Simulation summary

r²SCAN+rVV10 with HSE06 band edges run on GdGaO3 (001)/PoO2 (110) (remark: 4f levels left out) finished: hole barrier from GdGaO3 into PoO2 = -0.40 eV